We ran r²SCAN+rVV10 on adsorbed H<sub>2</sub>O on an unsupported MoS<sub>2</sub> monolayer (molecularly adsorbed at 0.72 per nm²) and found that its shortest nonbonded H···S distance between adsorbate H and surface S is 2.79 angstrom and its largest change in oxygen-hydrogen bond length on adsorption is 0.002 angstrom.